First-principles data

| Crystal | System | Functional | Remark | IP [eV] |
|---|---|---|---|---|
| Mg2SiSe6S | two-dimensional crystal, ε_biax = +0.75% in plane | DFT-HSE06 | doubtful: the cells may differ in a second way, such as a distortion that only some of them made, so their differences needn't come from the stated change | 6.64 |